With GGA-PBE, we obtain for Au₃Li₄I₁₃ [P23] a formation enthalpy of -0.49 eV per atom. Calculations on HeSiO2 [I-42d] with PBE0 yield a formation enthalpy of -2.19 eV per atom. With r²SCAN, we obtain for Pb2Os(CN)4 [I4/mmm] a formation enthalpy of 0.30 eV per atom. Calculations on VK₂F₅ [P4/mmm] with r²SCAN+U yield a formation enthalpy of -3.18 eV per atom. With r²SCAN+rVV10, we obtain for VFe₃S₄ [P6₃mc] a formation enthalpy of -0.73 eV per atom. Calculations on HgPtF6 [R-3] with r²SCAN+rVV10 yield a formation enthalpy of -1.61 eV per atom. With r²SCAN+rVV10, we obtain for FeI₂F [P4₂/mmc] a formation enthalpy of -1.04 eV per atom. With r²SCAN, we obtain for AlFeMnV [F-43m] a formation enthalpy of -0.25 eV per atom. With r²SCAN, we obtain for Be₂CuF₆ [C2/c] a formation enthalpy of -2.87 eV per atom. With GGA-PBE, we obtain for Ga₃CuYb [C2/m] a formation enthalpy of -0.40 eV per atom. When ZrI3 (phase not stated) is measured, the formation enthalpy is -397.48 kJ/mol (298 K). Calculations on ZrI₃ [Pnnm] with r²SCAN+D4 yield a formation enthalpy of -1.02 eV per atom. Calculations on scheelite-type TcAgO₄ with r²SCAN yield a formation enthalpy of -1.23 eV per atom.